Within r2SCAN+D4, a neutral nitrogen monovacancy (V_N) (site 6 of 8) in monoclinic ordered In0.375Al0.625N (Pm) (32 atoms/cell) (remark: doubtful: the moment doesn't fit the electron count, so bands are partly filled on this k-mesh) is found to have a net spin moment of the cell of 0.501 μB and a largest spin moment on one atom of 0.029 μB.
Within PBE+D3, a neutral fluorine monovacancy (V_F) (site 1 of 3) in orthorhombic ordered Mg0.75Zn0.25F2 (Immm) (36 atoms/cell) (remark: doubtful) is found to have a net spin moment of the cell of 0.000 μB and a largest spin moment on one atom of 0.000 μB.
A neutral zinc monovacancy (V_Zn) in orthorhombic Cd2ZnS3 (Imm2) (30 atoms/cell) was studied in PBE (remark: doubtful: the moment doesn't fit the electron count, so bands are partly filled on this k-mesh), where its net spin moment of the cell equals 1.054 μB and its largest spin moment on one atom equals 0.129 μB.
Within revPBE, a cobalt dopant on a silicon site (Co_Si) (site 4 of 6) in monoclinic ordered Si0.5Ge0.5 (Cm) (16.7% Co doping) (remark: doubtful) is found to have a net spin moment of the cell of 0.222 μB and a largest spin moment on one atom of 0.189 μB.